DFT results

amorphous In-Ga-Zn oxide (In:Ga:Zn = 5:1:6), O atom (bonded to 3 In and 1 Zn; 3.74 Å from the defect) at an O vacancy holding two H (charge 0; as two H on metals; the missing O was bonded to 1 In and 3 Zn; nearest metals Zn at 1.9 Å, Zn at 1.9 Å, In at 2.1 Å, Zn at 2.2 Å and In at 3.6 Å); r2SCAN (remark: such values missed their lab check; a learned potential made the glass; the sign means little, as η is near 1); ¹⁷O quadrupolar coupling constant C_Q: -1.73 MHz; EFG asymmetry parameter η: 0.97
dissociative ionization of gaseous GeClI3 into GeClI2 + I⁺ + 2 e⁻ by electron impact; ωB97M-V//ωB97X-D3(BJ) (remark: not checked against measurements); thermochemical threshold at 0 K: 12.58 eV
gas-phase DEA reaction RhO(OH) + e⁻ → Rh(OH)⁻ + O; ωB97M-V//ωB97X-D3(BJ) (remark: not checked against measurements; a ground state's spin is unsure; spin-contaminated); thermochemical threshold at 0 K: 2.93 eV
dissociation of gaseous FeH2(CO)4 into FeH2(CO)3 and CO; r²SCAN-D4//ωB97X-D3(BJ) (remark: not checked against measurements); bond dissociation energy at 0 K: 2.17 eV
Si, vanadium substitutional, lowest formation energy configuration for each q; DD-r²SCAN (remark: the spin is unsure); P_min (q = 0), lowest principal value of the elastic dipole tensor P_ij (P > 0 for expansion): 2.6 eV; intermediate principal elastic dipole component, charge 0 (sign convention: positive = expansive): 2.6 eV; maximum eigenvalue of the elastic dipole tensor P_ij for q = 0 (positive = expansive): 5.4 eV
NH3/Mo(110), surface cell area 1.12 nm²; RPBE//rev-vdW-DF2; E_ads per adsorbate at 0.9 nm⁻² (average, negative = bound): -0.67 eV; E_ads per adsorbate at 3.6 nm⁻² (average, negative = bound): -0.51 eV; E_ads per adsorbate at 5.3 nm⁻² (average, negative = bound): -0.34 eV; E_ads per adsorbate at 7.1 nm⁻² (average, negative = bound): -0.19 eV
ZnMe2 adsorbed on α-cristobalite SiO2(101) with 4.9 single silanols per nm², adsorbed without dissociation, 0.61/nm²; r²SCAN+rVV10; adsorption-induced deformation energy of the surface: 0.10 eV; E_def(adsorbate): 0.10 eV; interaction energy of adsorbate and substrate frozen in their adsorbed geometries: -0.77 eV; dispersion component of the adsorption energy from the nonlocal correlation functional: -0.21 eV
one Rh atom on suspended single-layer 1H-MoS2 with a vacancy cluster of one Mo plus three nearest-neighbour S atoms, cut from the top face; rev-vdW-DF2 on r²SCAN+rVV10 geometries (remark: the same calculation in r2SCAN+rVV10 missed its lab check); binding energy at the global-minimum site with respect to the free atom, positive if bound: 6.97 eV; most favourable site energy, adatom on the perfect sheet taken as zero: -3.69 eV
amorphous InGaZnO4 (a-InGaZnO4), In atom (with a share of the trapped electrons; neighbours O at 2.05, 2.22, 2.31, 2.32 and 2.47 Å; nearest metal In at 2.84 Å; 2.14 Å from the defect) at an O vacancy (charge 0; the missing O was bonded to 3 In and 1 Zn; nearest metals In at 1.3 Å, In at 2.1 Å, Zn at 2.2 Å, In at 2.9 Å and Ga at 3.0 Å); r2SCAN (remark: not checked against measurements; a learned potential made the glass; with the core hole its sign may differ); In 1s binding energy shift without final-state effects, relative to the In average in the defect-free film: 0.36 eV; initial-state chemical shift of the In 1s XPS binding energy from the same atom's defect-free value: 0.45 eV
adsorbate-free monoclinic HfO2(-111) surface, ordered monolayer of the carboxylic acid C12H24O3 (R-COOH → RCOO* + H*, R = 11-hydroxyundecyl, H* on a surface anion), molecular coverage 4.58 nm⁻², 2 per periodic cell; rev-vdW-DF2 (remark: not checked against measurements); energy of reaction per attached molecule starting from the unfunctionalised substrate and the gas (negative if downhill): -3.01 eV; reaction energy per unit area relative to the uncoated surface and gas-phase molecules (negative = favorable): -13.8 eV/nm²
2×2-reconstructed GaN(0001) with N adatoms and H termination outside the reaction site, reaction NH2* + H* → NH3(g) (recombinative desorption) at an adatom and the nearest rest atom (N-H and Ga-NH2), 1.05 nm² surface cell; HSE06-D3(BJ)//r²SCAN+rVV10 (remark: not checked against measurements); overall reaction energy, products separated: 3.23 eV; E_rxn, adsorbed final state, no desorption: 1.68 eV; desorption energy of the gaseous product: 1.55 eV
amorphous Al2O3 film surface with an areal OH density of 7.2/nm², HfCl4 adsorbed on a full inhibitor layer of acetylacetone (enol) (bound by Hacac + OH* → C5H7O2* + H2O; 3.6 per nm²), surface cell area 1.11 nm², p = 10 Pa; transition-state theory on rev-vdW-DF2//r²SCAN+rVV10 (remark: not checked against measurements; one patch of a glass that a learned potential made; the slab has a lower form; with estimated vibrations); log10(equilibrium coverage) of the molecularly adsorbed species at 250 °C, as a fraction of sites and with reactions neglected: -0.3